First-principles data

| Crystal | Symmetry | System | Theory | Remark | Result |
|---|---|---|---|---|---|
| a-Al₂O₃ between two Mo(110) contacts (6.2 extra O/nm²) | - | O atom (bonded to 1 Al at 1.83 Å and 4 Mo at 2.21 to 2.54 Å; 1.2 Å outside the electrode's outer plane) in a stack | r²SCAN ΔSCF | atoms' shifts narrowly missed their lab check; one small model of the interface; the stack has a lower, rebuilt form; the shift's zero is unsure by a few tenths of an eV | O 1s core-level shift with respect to the mean binding energy in a-Al₂O₃ 3–5.5 Å from the metal -1.06 eV |
| OH-terminated amorphous HfO₂ (6.7 OH nm⁻²) | - | reaction [C2H3O2]* + Ru(tmm)(CO)3 → [C2H3O2]Ru(tmm)(CO)2* + CO (Ru(tmm)(CO)3 = tricarbonyl(trimethylenemethane)ruthenium) at a full inhibitor layer of acetic acid (bound by AcOH + OH* → C2H3O2* + H2O; 6.7 per nm²), less one molecule per cell,, cell footprint 1.19 nm², gas pressure set to 10 Pa | transition-state theory on rev-vdW-DF2//r²SCAN+rVV10 | not checked against measurements; an unconfirmed saddle; one patch of a glass that a learned potential made; with estimated vibrations | Arrhenius activation energy Ea with the adsorbed state as initial state, T = 250 °C 1.77 eV; log k (base 10, k in s⁻¹) for the surface reaction from the adsorbed state at 250 °C -3.8; log10 kr (reverse reaction, kr in s⁻¹) at 250 °C 6.2; log10 of the reaction probability at 250 °C -17.9 |
| the reaction Al(N(CH3)2)F2* → Al(N(CH3)2)F* + F* on Al-terminated Al3Ta(110) | - | - | r²SCAN+rVV10//rev-vdW-DF2 | the same calculation in rev-vdW-DF2 missed its lab check; the top lies below the separated reactants or products | activation energy (Ea) relative to the adsorbed reactant state 0.81 eV; apparent activation barrier, referenced to the gas-phase reactant -2.22 eV |
| clean Ru(0001) surface | - | O atom (bonded to N) of intact adsorbed NO, coverage 0.99 × 10¹⁴ cm⁻² | RPBE ΔSCF on r²SCAN+rVV10 geometries | - | O 1s binding energy (referenced to the Fermi level, calibrated to one measured line) 530.28 eV |
| amorphous InGaZnO4 | - | O atom (bonded to 1 In, 1 Ga and 2 Zn; 3.70 Å from the defect) at an O vacancy holding one H (charge -1; as H on metal; the missing O was bonded to 1 In, 1 Ga and 1 Zn; nearest metals Ga at 1.4 Å, In at 1.7 Å, Zn at 2.2 Å, Zn at 3.3 Å and In at 3.5 Å) | r²SCAN | such values missed their lab check; a learned potential made the glass; metals trap two of the electrons, and in HSE06 such forms are almost never as stable as charge +1 | C_Q(¹⁷O) -2.34 MHz; quadrupole asymmetry parameter η 0.74 |
| CuAl2 | I4/mcm | free-standing 0.57 nm thick (110) film, 5 atomic layers, both faces Al-terminated and cut 1.35 Å above the next Al layer, with 4.9 F atoms/nm² adsorbed in an ordered layer on the top face | PBEsol on rescaled r²SCAN geometries | this method missed its lab check on elements' work functions | (Φ_top + Φ_bottom)/2 4.39 eV |
| molybdenum (Mo) | Im3̄m, no. 229 | vacancy-trapped bromine, Br coordinated by 14 Mo | RPBE on rescaled r²SCAN geometries | not checked against measurements; the small cell strains the interstitial, raising its energy | vacancy trapping energy of interstitial bromine neglecting zero-point energy (positive when trapping is favorable) 7.76 eV; trapping energy of interstitial bromine at the vacancy (positive if trapping is favourable, including r2SCAN zero-point energy) 7.79 eV |
| bare NiSi(010), in the setting Pnma, whose b is the shortest axis | - | F atom (in C4F6, which has no bond to the surface; bonded to C; F-C 1.30 Å; one of 2 alike) of reacted octafluorocyclobutane (split into C4F6 (with no bond to the surface) and 2 × F (on Si)), coverage 0.89 per nm² | RPBE ΔSCF on r²SCAN+rVV10 geometries | not checked against measurements; the thin slab distorts; the surface is metastable, as it has a lower form; other products may be lower; a charge-transfer final state, so the main line may lie higher | F 1s BE shift (after adding the work function of the surface without adsorbates, reference: F attached to C in C₄F₈ vapor) -1.69 eV |